We ran GGA-PBEsol on Co₄NbTa (#166) (-2% uniaxial strain parallel to [1-100]) and found that its mean atomic volume is 12.1 Å3/atom.